Calculated properties

Within PET-OMAD-S (machine-learned potential), YNbO4 (space group P21/c) (-0.5% biaxial strain in the (100) plane) is found to have an elastic strain energy of 0.597 meV atom⁻¹ and a ⟨σ∥⟩ (tension positive) of -1.476 GPa.
Zr₂TaNb₂N₅ (space group Imm2, no. 44) (+2% strain applied along the [100] axis) was studied in DFT (r2SCAN) (remark: doubtful), where its elastic strain energy equals 4.021 meV atom⁻¹.
Within DFT-PBEsol, Hg2STe (space group P-4m2) (+1% biaxial strain in the (001) plane, other dimensions held) is found to have an elastic strain energy of 1.930 meV atom⁻¹ and a ⟨σ∥⟩ (tension positive) of 1.008 GPa.
Within DFT-PBEsol, SnGe₂Si₂ (space group Cm, no. 8) (biaxially strained by -2% in the (100) plane) is found to have an elastic strain energy of 9.637 meV atom⁻¹ and a ⟨σ∥⟩ (tension positive) of -3.245 GPa.
Sr3Nb2TiO9 (space group P-3m1) (-0.75% uniaxial strain along [0001]) was studied in MACE-MPA-0 (machine-learned potential), where its elastic strain energy equals 0.426 meV atom⁻¹ and its uniaxial tensile stress (negative in compression) equals -1.383 GPa.
HfZrTiN3 (space group Imm2) (-0.8% uniaxial strain along [100]) was studied in PET-OMAD-S (machine-learned potential), where its elastic strain energy equals 0.690 meV atom⁻¹ and its uniaxial tensile stress (negative in compression) equals -2.589 GPa.
Within GFN1-xTB (tight binding), W3MoS8 (space group P-6m2) (-2.25% biaxial strain in the (0001) plane) is found to have an elastic strain energy of 12.79 meV atom⁻¹ and a ⟨σ∥⟩ (tension positive) of -5.532 GPa.
Within DFT-PBE, Y4Pd4AlBi (space group P4/m) (+3% uniaxial strain along [100]) (remark: doubtful) is found to have an elastic strain energy of 4.772 meV atom⁻¹.
MnCoNiAl (space group P4mm, no. 99) (under +0.75% shear between [110] and [001]) was studied in SevenNet-l3i5 (machine-learned potential), where its elastic strain energy equals 0.185 meV atom⁻¹ and its shear stress equals 0.664 GPa.
Within rigid-ion Morse (force field), Si2GeO6 (space group C222) (-1% biaxial strain in the (100) plane) is found to have an elastic strain energy of 1.772 meV atom⁻¹ and a ⟨σ∥⟩ (tension positive) of -1.901 GPa.
Within DFT (LDA), Sb₂Te₃ (space group R3̄m, no. 166) (biaxially strained by -1.5% in the (0001) plane) is found to have an elastic strain energy of 3.183 meV atom⁻¹ and a ⟨σ∥⟩ (tension positive) of -1.067 GPa.
BaSrZr2O6 (space group P4/mmm) (-4.5% biaxial strain in the (001) plane, other dimensions held) was studied in DFT (LDA), where its elastic strain energy equals 91.09 meV atom⁻¹ and its ⟨σ∥⟩ (tension positive) equals -25.98 GPa.
Within PET-MAD-S 1.6 (machine-learned potential), a two-dimensional crystal of Ge₂CO₂ (biaxially strained in plane by -1.5%) is found to have an elastic strain energy of 5.009 meV atom⁻¹ and a mean in-plane 2D stress (positive = tensile) of -2.865 N/m.
Within PET-OMat-S (machine-learned potential), FeSi-type RuSi (space group P213) (-3% uniaxial strain along [111]) is found to have an elastic strain energy of 11.60 meV atom⁻¹ and a uniaxial tensile stress (negative in compression) of -9.568 GPa.
Within MACE-MPA-0 (machine-learned potential), CaZrTa2O8 (space group C2) (-1.5% biaxial strain in the (100) plane, other dimensions held) is found to have an elastic strain energy of 6.784 meV atom⁻¹ and a ⟨σ∥⟩ (tension positive) of -6.151 GPa.
CuPt-ordered In₂PAs (+0.5% strain applied along the [0001] axis) was studied in SCAN, where its elastic strain energy equals 0.145 meV atom⁻¹ and its uniaxial tensile stress (negative in compression) equals 0.527 GPa.
Within DFT-PBEsol, LiInHf₂O₆ (space group R3, no. 146) (uniaxial ε_[0001] = +2%, ε⊥ = 0) is found to have an elastic strain energy of 2.180 meV atom⁻¹ and a uniaxial tensile stress (negative in compression) of 3.263 GPa.
Within CHGNet 0.3.0 (machine-learned potential), dhcp Al ((0001)-plane biaxial strain: +3%, cell clamped out of plane) is found to have an elastic strain energy of 7.745 meV atom⁻¹ and a ⟨σ∥⟩ (tension positive) of 2.370 GPa.
Sb₄S₃Te₃ (space group C2/m, no. 12) (biaxially strained by +1% in the (001) plane) was studied in PET-OMat-S+D3(BJ) (machine-learned potential), where its elastic strain energy equals 1.039 meV atom⁻¹ and its ⟨σ∥⟩ (tension positive) equals 0.577 GPa.
Within PET-MAD-S 1.6 (machine-learned potential), PtAg₂H₂ (space group Immm, no. 71) (+1.5% strain applied along the [010] axis) is found to have an elastic strain energy of 0.406 meV atom⁻¹ and a uniaxial tensile stress (negative in compression) of 0.749 GPa.
Si₄GeSn₃ (space group Cmm2, no. 35) (biaxially strained by +0.8% in the (001) plane) was studied in GFN1-xTB (tight binding), where its elastic strain energy equals 0.788 meV atom⁻¹ and its ⟨σ∥⟩ (tension positive) equals 0.677 GPa.
Within DFT-PBEsol, vacancy-ordered double perovskite Rb2SnCl6 (space group Fm-3m) (+1.5% uniaxial strain along [110]) is found to have an elastic strain energy of 0.337 meV atom⁻¹ and a uniaxial tensile stress (negative in compression) of 0.242 GPa.
Nb₃Te₄ (space group P6₃/m, no. 176) (-2% strain applied along the [11̄00] axis) was studied in SevenNet-0 (machine-learned potential), where its elastic strain energy equals 1.878 meV atom⁻¹ and its uniaxial tensile stress (negative in compression) equals -1.128 GPa.
Cd2ZnTe3 (space group Cm) (+1% uniaxial strain along [001]) was studied in Stillinger-Weber (force field), where its elastic strain energy equals 0.543 meV atom⁻¹ and its uniaxial tensile stress (negative in compression) equals 0.550 GPa.
La2Co3 (space group Cmce) (+1% biaxial strain in the (001) plane) was studied in MACE-MPA-0 (machine-learned potential), where its elastic strain energy equals 0.779 meV atom⁻¹ and its ⟨σ∥⟩ (tension positive) equals 0.647 GPa.
Within Stillinger-Weber (force field), 2H-ZnS (biaxially strained by -3.6% in the (112̄0) plane) is found to have an elastic strain energy of 20.32 meV atom⁻¹ and a ⟨σ∥⟩ (tension positive) of -5.257 GPa.
MgCdZn₂Te₄ (space group Cm, no. 8) (biaxially strained by -0.75% in the (001) plane) was studied in DFT (r2SCAN), where its elastic strain energy equals 0.781 meV atom⁻¹ and its ⟨σ∥⟩ (tension positive) equals -0.477 GPa.
Within DFT-PBEsol, FeCo2NiB2 (space group Cm) (+2% biaxial strain in the (010) plane) (remark: doubtful) is found to have an elastic strain energy of 8.225 meV atom⁻¹.
Within PET-MAD-S 1.6 (machine-learned potential), ZnCd₅Te₆ (space group P31m, no. 157) (biaxially strained by +1% in the (0001) plane) is found to have an elastic strain energy of 1.364 meV atom⁻¹ and a ⟨σ∥⟩ (tension positive) of 0.657 GPa.
ZrTiO₄ (space group Cm, no. 8) (+0.8% strain applied along the [010] axis) was studied in DFT (LDA), where its elastic strain energy equals 0.502 meV atom⁻¹ and its uniaxial tensile stress (negative in compression) equals 1.506 GPa.
Cd₂SSe (space group Pm, no. 6) (-1% strain applied along the [100] axis) was studied in Stillinger-Weber (force field), where its elastic strain energy equals 0.747 meV atom⁻¹ and its uniaxial tensile stress (negative in compression) equals -0.917 GPa.
paratellurite (TeO₂) (-2.4% strain applied along the [110] axis) was studied in PET-OMAD-S (machine-learned potential), where its elastic strain energy equals 3.475 meV atom⁻¹ and its uniaxial tensile stress (negative in compression) equals -3.329 GPa.